Simulation summary

| Formula | Space group | Case | Method | Remark | Result |
|---|---|---|---|---|---|
| monoclinic Zr4Ir4Si3Ge | Pm, monoclinic | -4.5% uniaxial deformation along [100] | rev-vdW-DF2 | - | density of states within about 0.4 eV of the Fermi energy 0.546 states/eV per atom |
| orthorhombic TiV3Mn4 | Fmmm, orthorhombic | - | r²SCAN | doubtful | density of states within about 0.4 eV of the Fermi energy 0.404 states/eV per atom; spin polarization P close to the Fermi level -41.74 %; maximum atom-resolved spin moment 1.302 Bohr magnetons |